DFT results

Calculations on the reaction O-H* + Ru(tmm)(CO)3 → O-Ru(CO)3(tmm·H)* (Ru(tmm)(CO)3 = tricarbonyl(trimethylenemethane)ruthenium) at a full inhibitor layer of acetic acid (bound by AcOH + OH* → C2H3O2* + H2O; 5.4 per nm²) on non-crystalline Al2O3 with 7.2 surface OH groups per square nanometer (1.11 nm² cell, gas at 10 Pa) with transition-state theory on ωB97M-V//r2SCAN+rVV10 (remark: not checked against measurements; a surface atom is drawn up, over an unknown barrier; from a constrained structure, not a true saddle; one patch of a glass that a learned potential made; the final products' energy is unknown; the reference layer relaxed to a lower form; the slab has a lower form; with estimated vibrations) yield a log10 of the net rate per site in s⁻¹ at 150 °C, for this reaction in the absence of competing ones of -44.0, a log10 of the net rate per site in s⁻¹ at 250 °C, for this reaction in the absence of competing ones of -35.9 and a log10 of the net rate per site in s⁻¹ at 350 °C, for this reaction in the absence of competing ones of -30.4.

With transition-state theory on rev-vdW-DF2//r2SCAN+rVV10, we obtain for the reaction HfI4 → HfI3* + I* on non-crystalline TiO2 with 4.1 surface OH groups per square nanometer (1.46 nm² cell, gas at 10 Pa) (remark: this method missed its lab check on sticking probabilities; one patch of a glass that a learned potential made; other bonds change too; the product can fall back, so it assumes a further step that takes 1 s; with estimated vibrations) a log10 of the net rate per site in s⁻¹ at 150 °C, for this reaction in the absence of competing ones of -6.0, a log10 of the net rate per site in s⁻¹ at 250 °C, for this reaction in the absence of competing ones of -4.9, a log10 of the net rate per site in s⁻¹ at 350 °C, for this reaction in the absence of competing ones of -5.1 and a log10 of the net rate per site in s⁻¹ at 450 °C, for this reaction in the absence of competing ones of -6.4.

Calculations on the reaction aniline → NHPh* + H* (by N-H scission, opening one of the surface's Si-N bonds) on β-phase Si3N4(0001) covered by 6.0 OH and 6.0 NH per nm² (1.50 nm² cell, gas at 10 Pa) with transition-state theory on rev-vdW-DF2//r2SCAN+rVV10 (remark: this method missed its lab check on sticking probabilities; the product can fall back, so it assumes a further step that takes 1 s; the slab has a lower form; with estimated vibrations) yield a log10 of the net rate per site in s⁻¹ at 150 °C, for this reaction in the absence of competing ones of -28.4, a log10 of the net rate per site in s⁻¹ at 250 °C, for this reaction in the absence of competing ones of -25.7, a log10 of the net rate per site in s⁻¹ at 350 °C, for this reaction in the absence of competing ones of -23.9 and a log10 of the net rate per site in s⁻¹ at 450 °C, for this reaction in the absence of competing ones of -22.5.

With transition-state theory on r2SCAN+rVV10, we obtain for the reaction [C4H10O3Si]H* + MoCl5 → [C4H10O3Si]MoCl4* + HCl at a full inhibitor layer of butyltrihydroxysilane (bound by Si(nBu)(OH)3 → SiC4H11O3* + ½ H2; 5.6 per nm²), less one molecule per cell, on clean TiN(100) (1.78 nm² cell, gas at 10 Pa) (remark: not checked against measurements; the adsorbed precursor is ionized, so this holds only at about one per cell; with estimated vibrations) a log10 of the net rate per site in s⁻¹ at 250 °C, for this reaction in the absence of competing ones of 0.2, a log10 of the net rate per site in s⁻¹ at 400 °C, for this reaction in the absence of competing ones of 0.5 and a log10 of the net rate per site in s⁻¹ at 550 °C, for this reaction in the absence of competing ones of 0.1.

With transition-state theory on optB88-vdW//r2SCAN+rVV10, we obtain for the reaction Ge-H* + GeH4 → Ge-GeH3* + H2 on H-covered Si0.5Ge0.5(100)-(2×1) in which both atoms of every dimer carry one H each (1.22 nm² cell, gas at 10 Pa) (remark: r2SCAN+rVV10 missed its lab check on sticking probabilities; one random arrangement of the alloy) a log10 of the net rate per site in s⁻¹ at 150 °C, for this reaction in the absence of competing ones of -16.7, a log10 of the net rate per site in s⁻¹ at 250 °C, for this reaction in the absence of competing ones of -13.0, a log10 of the net rate per site in s⁻¹ at 350 °C, for this reaction in the absence of competing ones of -10.5 and a log10 of the net rate per site in s⁻¹ at 450 °C, for this reaction in the absence of competing ones of -8.7.

With transition-state theory on r2SCAN+rVV10, we obtain for the reaction O-H* + Mo(cht)(CO)3 → O-Mo(CO)3(cht·H)* (Mo(cht)(CO)3 = tricarbonyl(cycloheptatriene)molybdenum) on non-crystalline SiO2 with 4.1 surface OH groups per square nanometer (1.45 nm² cell, gas at 10 Pa) (remark: this method missed its lab check on sticking probabilities; a lower path may exist; one patch of a glass that a learned potential made; the product can fall back, so it assumes a further step that takes 1 s; the slab has a lower form) a log10 of the net rate per site in s⁻¹ at 150 °C, for this reaction in the absence of competing ones of -2.2, a log10 of the net rate per site in s⁻¹ at 250 °C, for this reaction in the absence of competing ones of -4.4, a log10 of the net rate per site in s⁻¹ at 350 °C, for this reaction in the absence of competing ones of -5.9 and a log10 of the net rate per site in s⁻¹ at 450 °C, for this reaction in the absence of competing ones of -7.0.

With transition-state theory on optB88-vdW//r2SCAN+rVV10, we obtain for the reaction ethanedithiol → S* + C2H4* + S* + H* + H* (in which further bonds part too; ethanedithiol = 1,2-ethanedithiol) on W (110), bare (1.13 nm² cell, gas at 10 Pa) (remark: r2SCAN+rVV10 missed its lab check on sticking probabilities; other bonds change too; the saddle covers only part of the step; the saddle may be that of another motion; with estimated vibrations) a log10 of the net rate per site in s⁻¹ at 150 °C, for this reaction in the absence of competing ones of 4.4, a log10 of the net rate per site in s⁻¹ at 250 °C, for this reaction in the absence of competing ones of 4.4, a log10 of the net rate per site in s⁻¹ at 350 °C, for this reaction in the absence of competing ones of 4.3 and a log10 of the net rate per site in s⁻¹ at 450 °C, for this reaction in the absence of competing ones of 4.3.

With transition-state theory on rev-vdW-DF2//r2SCAN+rVV10, we obtain for the reaction HfCp(NMe2)3 → C11H22HfN3* + H* (by C-H scission; HfCp(NMe2)3 = (cyclopentadienyl)tris(dimethylamido)hafnium) at a full inhibitor layer of 1,3-dimethylimidazol-2-ylidene (bound by IMe → C5H7N2* + ½ H2; 3.4 per nm²), less one molecule per cell, on Cu (111), bare (1.48 nm² cell, gas at 10 Pa) (remark: not checked against measurements; a higher saddle may lie on the way; a product has no bond to the surface, and might desorb; an unconfirmed saddle; assumes that the H is carried off; the inhibitors move aside, over an unknown barrier; with estimated vibrations) a log10 of the net rate per site in s⁻¹ at 150 °C, for this reaction in the absence of competing ones of -13.6, a log10 of the net rate per site in s⁻¹ at 250 °C, for this reaction in the absence of competing ones of -11.5 and a log10 of the net rate per site in s⁻¹ at 350 °C, for this reaction in the absence of competing ones of -10.1.

Calculations on the reaction O-H* + Hf(MeCp)2Me(OMe) → O-Hf(MeCp)2Me* + MeOH (Hf(MeCp)2Me(OMe) = methoxo(methyl)bis(methylcyclopentadienyl)hafnium) at a full inhibitor layer of trimethoxy(propyl)silane (bound by Si(nPr)(OMe)3 + H* → SiC5H13O2* + CH4O; 2.5 per nm²), less one molecule per cell, on non-crystalline HfO2 with 6.7 surface OH groups per square nanometer (1.19 nm² cell, gas at 10 Pa) with transition-state theory on r2SCAN+rVV10 (remark: not checked against measurements; from a constrained structure, not a true saddle; one patch of a glass that a learned potential made; the products lie above the transition state; the separated products may be too high; with estimated vibrations) yield a log10 of the net rate per site in s⁻¹ at 150 °C, for this reaction in the absence of competing ones of -12.2, a log10 of the net rate per site in s⁻¹ at 250 °C, for this reaction in the absence of competing ones of -10.1 and a log10 of the net rate per site in s⁻¹ at 350 °C, for this reaction in the absence of competing ones of -9.0.

Calculations on the reaction O-H* + Si(nPr)(OMe)3 → O-Si(nPr)(OMe)2* + MeOH (Si(nPr)(OMe)3 = trimethoxy(propyl)silane) on non-crystalline Ta2O5 with 4.7 surface OH groups per square nanometer (1.27 nm² cell, gas at 10 Pa) with transition-state theory on ωB97M-V//r2SCAN+rVV10 (remark: r2SCAN+rVV10 missed its lab check on sticking probabilities; one patch of a glass that a learned potential made; other bonds change too; the saddle may be that of another motion; the slab has a lower form) yield a log10 of the net rate per site in s⁻¹ at 150 °C, for this reaction in the absence of competing ones of -2.2, a log10 of the net rate per site in s⁻¹ at 250 °C, for this reaction in the absence of competing ones of -1.0, a log10 of the net rate per site in s⁻¹ at 350 °C, for this reaction in the absence of competing ones of -1.5 and a log10 of the net rate per site in s⁻¹ at 450 °C, for this reaction in the absence of competing ones of -1.9.

With transition-state theory on optB88-vdW//r2SCAN+rVV10, we obtain for the reaction MoCl5 → MoCl4* + Cl* at a full inhibitor layer of acetylacetone (enol) (bound by Hacac + OH* → C5H7O2* + H2O; 2.8 per nm²), less one molecule per cell, on wurtzite CoO(0001) with 5.7 bridging OH per nm² (a model of cobalt's native oxide) (1.40 nm² cell, gas at 10 Pa) (remark: not checked against measurements; a product has no bond to the surface, and might desorb; a surface atom is drawn up, over an unknown barrier; its electronic state is in doubt; the product can fall back, so it assumes a further step that takes 1 s; this method nearly closes the oxide's gap; with estimated vibrations) a log10 of the net rate per site in s⁻¹ at 250 °C, for this reaction in the absence of competing ones of -8.4, a log10 of the net rate per site in s⁻¹ at 400 °C, for this reaction in the absence of competing ones of -6.4 and a log10 of the net rate per site in s⁻¹ at 550 °C, for this reaction in the absence of competing ones of -5.1.

With transition-state theory on r2SCAN+rVV10, we obtain for the reaction [C6H5N]H* + Mo(NMe2)4 → [C6H5N]Mo(NMe2)3* + HNMe2 (Mo(NMe2)4 = tetrakis(dimethylamido)molybdenum) at a full inhibitor layer of aniline (bound by aniline → C6H6N* + ½ H2; 2.6 per nm²), less one molecule per cell, on Mo (110), bare (1.54 nm² cell, gas at 10 Pa) (remark: not checked against measurements; an unconfirmed saddle; its electronic state is in doubt; with estimated vibrations) a log10 of the net rate per site in s⁻¹ at 150 °C, for this reaction in the absence of competing ones of 3.9, a log10 of the net rate per site in s⁻¹ at 250 °C, for this reaction in the absence of competing ones of 2.4 and a log10 of the net rate per site in s⁻¹ at 350 °C, for this reaction in the absence of competing ones of 1.2.

Calculations on the reaction Ru(EtCp)(dmpd) → C14H19Ru* + H* (by C-H scission; Ru(EtCp)(dmpd) = (2,4-dimethylpentadienyl)(ethylcyclopentadienyl)ruthenium) at a full inhibitor layer of butanethiol (bound by BuSH → C4H9S* + ½ H2; 5.7 per nm²) on Ru (0001), bare (1.57 nm² cell, gas at 10 Pa) with transition-state theory on r2SCAN+rVV10 (remark: not checked against measurements; a surface atom is drawn up, over an unknown barrier; from a constrained structure, not a true saddle; the final products' energy is unknown; with estimated vibrations) yield a log10 of the net rate per site in s⁻¹ at 150 °C, for this reaction in the absence of competing ones of -55.7, a log10 of the net rate per site in s⁻¹ at 250 °C, for this reaction in the absence of competing ones of -45.3 and a log10 of the net rate per site in s⁻¹ at 350 °C, for this reaction in the absence of competing ones of -38.2.